r²SCAN+SOC gives a neutral Te self-interstitial in ordered Cd0.5Zn0.5Se0.5Te0.5 (I212121) (32-atom cell, from the pure elements) (remark: doubtful: it includes the strain energy of another functional's geometry) a formation energy of 2.0 eV. rVV10 gives a neutral Pb antisite on the Ga site (site 1 of 2) in Ga2PbBr6 (R3) (36-atom cell) a total spin magnetic moment of the cell of 1 μB and a largest local spin magnetic moment μ_spin of 0.305 μB. HSE06 predicts that the (110) surface of Fe2PtPdNi2 (P4/mmm) (11.1 Å film) (remark: doubtful: the cells may be in different spin or electronic states, so their differences needn't come from the stated change) has a largest local spin magnetic moment μ_spin of 3.470 μB. r2SCAN predicts that BaInP (Pnma) has a formation energy from the elements of -1.0 eV per atom. r2SCAN predicts that Cd replacing In in Mg2Y3In (P-3m1) (16.7% Cd) has a near-Fermi-level density of states (DOS, window half-width ≈ 0.4 eV) of 0.794 states/eV per atom. OFR2 gives O replacing N (next to 5 Ti and 1 Zr) in ordered Hf0.25Zr0.75TiN (Pm) (1 in 8) a near-Fermi-level density of states (DOS, window half-width ≈ 0.4 eV) of 0.509 states/eV per atom. mBEEF predicts that Ag5Al (P4/mmm) has a near-Fermi-level density of states (DOS, window half-width ≈ 0.4 eV) of 0.271 states/eV per atom. PET-OMat-S (machine-learned potential) predicts that the (110) surface of Pd2NiTe4 (C2/m) (7.6 Å film) has a γ_surf of 0.4 J m⁻². HSE06 gives NaO2Cl (C2/c) an atomic volume of 16 A^3/atom. PBEsol predicts that RuRh3 (I4/mmm) has a formation energy from the elements of 0.0 eV per atom. Stillinger-Weber (force field) predicts that Zn6Se4TeS (C222) has a polycrystalline shear wave velocity of 2.456 km/s and a Debye temperature derived from elastic moduli of 286.3 K. WC predicts that Y10CdAg (I4/mmm) (remark: doubtful: it includes the strain energy of another functional's geometry) has a formation energy from the elements of -0.1 eV per atom. vdW-DF3-opt2 predicts that the (0001) surface of Hf6In2N (P-3m1) (15.3 Å film) (remark: doubtful: it includes the strain energy of another functional's geometry) has a γ_surf of 2.0 J m⁻². PET-OMat-S (machine-learned potential) predicts that the (001) surface of CsAuTeSe2 (C2/c) (10.9 Å film) has a γ_surf of 0.1 J m⁻². LDA gives In substituting for Si in SiS2 (P21/c) (12.5% In) a total spin magnetic moment of the cell of 0.995 μB and a largest local spin magnetic moment μ_spin of 0.330 μB. r²SCAN+SOC gives the (110) surface of TiPd4 (I4/m) (13.1 Å film) a near-Fermi-level density of states (DOS, window half-width ≈ 0.2 eV) of 0.854 states/eV per atom.